{"formula": "aluminum antimonate", "sg": "#65", "case": "conduction-band electrons", "xc": "r2SCAN with spin–orbit coupling", "Seebeck coefficient (1e+18 cm⁻³ doping, 600 K) [μV/K]": -438, "Seebeck coefficient (1e+19 cm⁻³ doping, 600 K) [μV/K]": -245, "Seebeck coefficient (1e+20 cm⁻³ doping, 600 K) [μV/K]": -89}
{"formula": "perovskite calcium hafnium sulfide", "xc": "DFT-r2SCAN", "vibrational Helmholtz free energy at 50 K [meV per atom]": 36, "vibrational Helmholtz free energy at 100 K [meV per atom]": 32, "vibrational Helmholtz free energy at 200 K [meV per atom]": 15, "vibrational Helmholtz free energy at 298 K [meV per atom]": -12, "vibrational Helmholtz free energy at 600 K [meV per atom]": -138, "vibrational Helmholtz free energy at 1000 K [meV per atom]": -364}
{"formula": "CuCaN", "sg": "#131", "xc": "DFT-r2SCAN", "1D u_rms(Ca) at 0 K [Å]": 0.047, "1D u_rms(Cu) at 0 K [Å]": 0.045, "1D u_rms(N) at 0 K [Å]": 0.061}
{"formula": "AlIn2P3", "sg": "#119", "xc": "DFT-r2SCAN", "frequency of the strongest IR mode [1/cm]": 402, "I_IR of the strongest band [km/mol]": 902, "total IR intensity [km/mol]": 2603, "frequency of the highest polar LO mode [1/cm]": 434}